Calculations on tetragonal BaNi$_{2}$As$_{2}$ in I4/mmm (after r2SCAN structural relaxation) with HSE06 + Boltzmann transport with a constant relaxation time (remark: the same calculation in r2SCAN missed its lab check on Hall coefficients for a constant mean free path; a component's sign depends on the scattering that is assumed; so anisotropic that a polycrystal's value can lie far from the mean) yield an ordinary low-field Hall coefficient R$_{H}$ for B ∥ a at 295 K (negative for electrons) of -0.236 ×10⁻¹⁰ m³/C, a low-field ordinary Hall coeff. (295 K, B ∥ c, n-type negative) of -0.620 ×10⁻¹⁰ m³/C and an ordinary Hall effect (OHE) coefficient averaged over orientations at 295 K (weak field, negative for electrons) of -0.364 ×10⁻¹⁰ m³/C. Calculations on the reaction NH3* → NH2* + H* on Al/Ir-terminated IrAl(110) with harmonic transition-state theory on RPBE//rev-vdW-DF2 yield a log10 of the forward rate constant in s⁻¹ at 200 °C of 3.0, a log10 of the forward rate constant in s⁻¹ at 300 °C of 4.7, a log10 of the forward rate constant in s⁻¹ at 400 °C of 5.8, a log₁₀(k_−1/s⁻¹), reverse step, per site with θ = 1 for each reacting adsorbate, T = 300 °C of 3.7 and a log10 of the probability of reaction per surface impingement from the gas at 300 °C of -7.3.